1. SiO$_{2}$(101) (α-cristobalite) with a surface hydroxyl density of 4.9 nm⁻² in the form of single silanols, etch step (*CH2)(*O)2SiF + HF(g) + H2O(g) → (*O)2SiF2 + *CH3 + H2O(g) (HF breaking the Si-C back bond, with H2O as the proton's relay; CH2 in place of one of the site's O neighbours), 1.63 nm² supercell: ωB97M-V//r2SCAN+rVV10 (remark: r2SCAN+rVV10 missed its lab check on barriers) activation energy from the adsorbed state 2.33 eV, relative energy of the transition state, with the separated reactants as zero 1.15 eV, reverse activation energy from the adsorbed products 2.17 eV
2. Si(001)-(2×1) with SB steps lacking rebonded edge atoms and H passivation away from the reaction site, reaction SiH2(g) → SiH2* (addition to dangling bonds; the Si atom bridges the two sites) at two neighbouring atoms of a step's edge (bare Si and bare Si), 4.73 nm² supercell: rev-vdW-DF2//r2SCAN+rVV10 (remark: r2SCAN+rVV10 missed its lab check on barriers; a barrierless path may exist; a spin crossing wasn't calculated; its electronic state is in doubt) activation energy from the adsorbed state 0.02 eV
3. germanium (100)-(2×1) with a single chlorine on each dimer atom, etch step (*Ge)GeCl3 → *GeCl + GeCl2(g) (GeCl2 leaving; once the site has reacted with 2 HCl), 1.28 nm² supercell: HSE06-D3(BJ)//r2SCAN+rVV10 with a ωB97M-V cluster correction (remark: r2SCAN+rVV10 missed its lab check on barriers; includes the strain of a crowded layer) energy barrier 1.05 eV, reverse activation energy from the adsorbed products 1.02 eV
4. amorphous Si$_{3}$N$_{4}$ surface with 4.3 NH$_{2}$ nm⁻² and 4.3 NH nm⁻², reaction C2H2N3* + H* → triazole at a full inhibitor layer of 1,2,4-triazole (bound by triazole + NH2* → C2H2N3* + NH3; 3.4 per nm²), surface cell area 1.16 nm²: rev-vdW-DF2//r2SCAN+rVV10 (remark: r2SCAN+rVV10 missed its lab check on layers' densities and losses; a higher saddle may lie on the way; its edge-sharing tetrahedra may be unusually reactive; one patch of a glass that a learned potential made; the slab has a lower form) reaction barrier 1.68 eV
5. clean (100)-oriented TiN surface, reaction C6H6 → C6H5* + H* (by C-H scission, on the surface's metal atoms), surface cell area 1.16 nm²: RPBE//r2SCAN+rVV10 (remark: r2SCAN+rVV10 missed its lab check on barriers; its electronic state is in doubt) activation barrier from the adsorbed state 1.59 eV, transition-state level, with the zero of energy at the separated reactants 2.00 eV
6. F-terminated Si$_{0.5}$Ge$_{0.5}$(100)-(2×1) surface with one F per dimer atom, etch step F2(g) → F (on a further Ge) + F (on a further Si), with the surface's Si-Ge and Ge-F parted (the first reaction of F2 near the Si-Si back bond of (*Si)SiF3; once the site has reacted with 2 F2), bonded neighbors of one Si in the initial state: Si (2.34 Å), Si (2.36 Å), Si (2.38 Å), Ge (2.40 Å), lateral cell area 1.22 nm²: rev-vdW-DF2//r2SCAN+rVV10 (remark: r2SCAN+rVV10 missed its lab check on barriers; another bond may react more easily; one random arrangement of the alloy; the saddle may be that of another motion) activation energy from the adsorbed state 0.06 eV, relative energy of the transition state, with the separated reactants as zero -0.08 eV, reverse barrier 5.65 eV, overall barrier (largest rise from any state to a later one) 0.06 eV
7. hydroxylated α-Al2O3(0001), with 15.3 bridging OH per nm², reaction O-H* + Hf(NEtMe)4 → O-Hf(NEtMe)3* + HNEtMe (first ligand exchange), 1.37 nm² cell: HSE06-D3(BJ)//r2SCAN+rVV10 (remark: r2SCAN+rVV10 missed its lab check on barriers) activation energy from the adsorbed state 0.48 eV, ΔE‡ measured from the infinitely separated reactants -0.96 eV, reverse activation energy from the adsorbed products 0.01 eV
8. amorphous HfO$_{2}$ with 6.7 OH/nm², reaction O-H* + SiMe(NMe2)3 → O-SiMe(NMe2)2* + HNMe2 (SiMe(NMe2)3 = tris(dimethylamino)(methyl)silane), surface cell area 1.19 nm²: optB88-vdW//r2SCAN+rVV10 (remark: r2SCAN+rVV10 missed its lab check on barriers; one patch of a glass that a learned potential made) activation barrier from the adsorbed state 1.09 eV, transition-state level, with the zero of energy at the separated reactants -0.26 eV